Calculated properties

formula, symmetry, case, method, remark, result
gaseous Nb(NtBu)F3, -, name: (tert-butylimido)trifluoroniobium, binary-encounter-Bethe (BEB) theory on G0W0 levels//ωB97X-D3(BJ), not checked against measurements, total cross section for ionization by electron impact at 100 eV 20.5 Å²; total cross section for ionization by electron impact at 200 eV 17.2 Å²; total cross section for ionization by electron impact at 500 eV 10.6 Å²; total cross section for ionization by electron impact at 1000 eV 6.55 Å²
5-layer stack of H-MoTe2 in AbA BcB CaC BcB CaC stacking, -, "sites lettered from the bottom, anions in capitals", r²SCAN+rVV10, -, vdW gap d_vdW between layers 1 and 2 from the bottom (atomic plane to atomic plane) 3.563 angstrom; vdW gap d_vdW between layers 2 and 3 from the bottom (atomic plane to atomic plane) 3.556 angstrom; vdW gap d_vdW between layers 3 and 4 from the bottom (atomic plane to atomic plane) 3.560 angstrom; vdW gap d_vdW between layers 4 and 5 from the bottom (atomic plane to atomic plane) 3.568 angstrom
α-cristobalite SiO2(101) surface with 4.9 single silanol groups per nm², -, "band of the O-H stretch of OH bonded to Hf (the higher in wavenumber of 2 such; one mode per cell) at the reacting site after the step O-HfCl2(OH)* + H2O → O-HfCl(OH)2* + HCl (earlier: HfCl4 binds at O-H and loses Cl as HCl, then H2O replaces the grafted group's Cl with OH, releasing HCl), 1.6 nm² cell", GGA-PBEsol, "not checked against measurements; the product may have lower forms; rough, from few k-points", "absolute IR intensity A per cell (E ∥ surface, both directions summed) 150 km/mol"
adsorbed Zr atom on the Si termination of C49 ZrSi2(110), -, top atoms shifted to the lowest form found in the cut's own cell, GGA-PBEsol, not checked against measurements; its lowest form is Si vacancy plus Zr on Si's site plus 2 × Si adatom; this form of the face wouldn't be stable in equilibrium, "effective formation energy (stoichiometric bulk reference, 300 °C) 0.83 eV"
alpha-Al2O3, -, "Pt atom occupying an Al lattice site (Pt_Al), charge -2, spin 1/2, about C1 symmetry, nucleus: O with 3 Al at 1.78 to 1.88 Å, 2.54 Å from the atom with the most spin", r²SCAN on HSE06 geometries, this charge is never the stable one; in a test radical the isotropic part was over 25% off the all-electron value, isotropic hyperfine interaction with the oxygen-17 nucleus -33.3 MHz; electron–nuclear dipolar coupling constant T for ¹⁷O (A∥ = A_iso + 2T) -7.95 MHz
"Si dangling bond (backed by two N and one O) with the Si replaced by As, near the Si2N2O/Si(001) interface", -, 3.4 Å into the amorphous Si2N2O from interface 2, HISS, one site in one model; not checked against measurements, passivation reaction energy (negative if exothermic) exchanging atoms with grey As and Si (Fermi level at mid-gap of Si) 2.88 eV
"Si2Cl6 on N(CH3)2-covered C54 TiSi2(111) (Si-terminated, initially 3.7 N(CH3)2/nm²)", -, 1.36 nm² cell, optB88-vdW//rev-vdW-DF2, the same calculation in rev-vdW-DF2 missed its lab check on clean surfaces, adsorption energy (negative values indicate binding) -0.69 eV; ΔΔE_ads vs. clean surface (positive = weaker binding) -0.04 eV
adsorbed cyclo-C(CH3)CH2CH2CH2CH2 on the Si-terminated (210) surface of HfSi (indexed with b < c < a), -, -, rev-vdW-DF2, -, smallest bond length between C of the adsorbate and Hf of the surface 2.76 angstrom; smallest bond length between C of the adsorbate and Si of the surface 2.01 angstrom; length of the longest C-C bond within the adsorbed species 1.55 angstrom
monoclinic ZrO2, -, "Ru atom occupying a Zr lattice site (Ru_Zr), charge -3, spin 1/2, about C1 symmetry, nucleus: Ru with 4 O at 1.98 to 2.13 Å and 2 Zr at 2.68 to 2.79 Å, part of the defect and with the most spin", r²SCAN on HSE06 geometries, "transition-metal guests' couplings missed their lab check; this charge is never the stable one; the orbital term is left out, and may be large", ¹⁰¹Ru Fermi-contact hyperfine parameter 52.4 MHz; ¹⁰¹Ru anisotropic hyperfine constant b (A∥ = a + 2b) 29.0 MHz
uncovered (0001) face of ruthenium, -, "band of the torsion of CH3 bonded to C (the lower in wavenumber of 2 such; one mode per cell) at the reacting site after the step SiH3(NiPr2) → SiH3* + NiPr2*, 1.0 nm² cell", rev-vdW-DF2, not checked against measurements; the product may have lower forms, I_IR per cell (E ⊥ surface) 0.4 km/mol
dimerized silicon (100)-(2×1) with one Si–H bond per dimer atom, -, "reaction Si-H* + GeBr4 → Si-GeBr3* + HBr (ligand exchange on a hydrogen-ended surface), 1.18 nm² cell", transition-state theory on HSE06-D3(BJ)//r²SCAN+rVV10, not checked against measurements, base-10 logarithm of the forward reaction rate constant (s⁻¹) from the adsorbed complex at 300 °C 0.6; base-10 logarithm of the forward reaction rate constant (s⁻¹) from the adsorbed complex at 400 °C 2.6
underdense amorphous InGaZnO4 of density 5.24 g/cm³, -, "O atom (neighbours Zn at 1.93 Å (which has 3 O), In at 2.11 Å (5 O), In at 2.14 Å (5 O); 3.42 Å from the defect) at an O vacancy (charge +2; the missing O was bonded to 2 Ga and 1 Zn; nearest metals Ga at 2.2 Å, Zn at 2.3 Å, Ga at 2.6 Å, Zn at 3.0 Å and Ga at 3.3 Å)", LAK with a full core hole on r²SCAN geometries, such values missed their lab check; a learned potential made the glass; the structure isn't a minimum in HSE06; includes a lasting rearrangement of the glass, O K-edge absorption onset shift relative to the same atom without the defect -0.45 eV; shift of the intensity-weighted mean energy of the O K-edge absorption vs. the same atom with the defect absent 0.12 eV
hexagonal AlV2C, #194, "O diffusing interstitially, in the slowest direction, along [001]", RPBE + harmonic transition-state theory on rescaled r²SCAN geometries and vibrations, "not checked against measurements; one saddle of the network is mostly a move of host atoms, with an assumed prefactor", "log10 of the diffusion coefficient in m²/s at 100 °C -76.0; log10 of the diffusion coefficient in m²/s at 400 °C -44.5; log10 of the diffusion coefficient in m²/s at 800 °C -29.8; effective activation energy of diffusivity, −k_B d(ln D)/d(1/T), at 400 °C 5.24 eV; log₁₀ of the diffusivity prefactor in m²/s at 400 °C -5.2"
HfO2, Pca21, "vacancy of O next to interstitial H, charge -1, at a 4-fold site of O, C1 symmetry", PBEsol at r²SCAN's lattice, -, mean H–Hf distance (defect H to 2 Hf neighbours) 1.951 angstrom
β-Si3N4(0001) with 6.0 NH2 and 6.0 NH per nm², -, "band of the antisymmetric N-H stretch of NH2 bonded to Hf (the lower in wavenumber of 2 such; one mode per cell) at the reacting site before the step N-HfCl(NH2)2* + NH3 → N-Hf(NH2)3* + HCl (earlier: HfCl4 binds at N-H and loses Cl as HCl, then NH3 replaces the grafted group's Cl with NH2, releasing HCl (twice)), 1.5 nm² cell", rev-vdW-DF2, such values missed their lab check in r2SCAN+rVV10, vibrational frequency in the harmonic approximation 3398 1/cm
bare wurtzite ZnO(10-10), -, "reaction ZrCl4 → ZrCl3* + Cl* (dissociative adsorption), 1.34 nm² cell", transition-state theory on rev-vdW-DF2//r²SCAN+rVV10, r2SCAN+rVV10 missed its lab check on barriers, base-10 logarithm of the forward reaction rate constant (s⁻¹) from the adsorbed complex at 100 °C 8.0; base-10 logarithm of the forward reaction rate constant (s⁻¹) from the adsorbed complex at 200 °C 9.0; base-10 logarithm of the forward reaction rate constant (s⁻¹) from the adsorbed complex at 300 °C 9.7; base-10 logarithm of the forward reaction rate constant (s⁻¹) from the adsorbed complex at 400 °C 10.2